Relaxed structures from a DFT study of the gas-phase oxidative addition Ni(CO)3 + N2H4 → Ni(NH2)2(CO)3

They can include metastable forms and fragments. Learned potentials proposed many of the starting structures.

A free molecule (3 C, 4 H, 2 N, 1 Ni and 3 O atoms, triplet), relaxed in ωB97X-D3(BJ):
13
pbc="F F F"
Ni -0.136 0.004 -0.055
C -1.483 2.027 -0.804
O -1.521 3.147 -0.925
C -1.615 -0.769 1.059
O -2.234 -1.347 1.804
C -0.447 -1.029 -1.749
O -0.396 -1.753 -2.612
N 0.838 -1.659 0.499
H 1.111 -1.56 1.476
H 1.729 -1.686 0.005
N 1.093 1.299 0.335
H 1.079 2.306 0.237
H 1.983 1.022 0.729

The reactants' complex (3 C, 4 H, 2 N, 1 Ni and 3 O atoms, singlet), relaxed in ωB97X-D3(BJ):
13
pbc="F F F"
Ni 0.327 0.83 0.047
C 1.166 0.783 -1.553
O 1.708 0.822 -2.559
C 1.386 1.512 1.342
O 2.058 1.996 2.129
C -1.285 1.667 -0.028
O -2.268 2.243 -0.086
N -0.125 -1.173 0.545
H 0.74 -1.703 0.494
H -0.45 -1.198 1.504
N -1.151 -1.735 -0.275
H -1.075 -1.306 -1.189
H -1.032 -2.738 -0.372

A free molecule (3 C, 4 H, 2 N, 1 Ni and 3 O atoms, triplet), relaxed in ωB97X-V:
13
pbc="F F F"
Ni -0.204 0.093 -0.092
C -1.351 1.899 -0.737
O -1.492 3.005 -0.903
C -1.626 -0.755 1.058
O -2.183 -1.381 1.814
C -0.456 -1.014 -1.759
O -0.357 -1.784 -2.577
N 0.772 -1.584 0.465
H 1.045 -1.496 1.444
H 1.662 -1.626 -0.031
N 1.09 1.325 0.332
H 1.139 2.335 0.26
H 1.96 0.984 0.725
